DFT results

Crystal & Symmetry & System & Method & Result \\
\hline
Pt4Pd3Si & I4/mmm & +3.38% shear strain between [110] and [001] & DFT (PBEsol) & density of states within about 0.2 eV of the Fermi level 0.985 states/eV per atom; energy relative to the unstrained cell 4.512 meV/atom; shear stress 3.004 GPa \\
ordered Sn₀.₂Si₀.₈ & C2/m, No. 12 & on the lattice of GeSi4 & DFT-LDA & density of states within about 0.2 eV of the Fermi level 0.042 states/eV per atom \\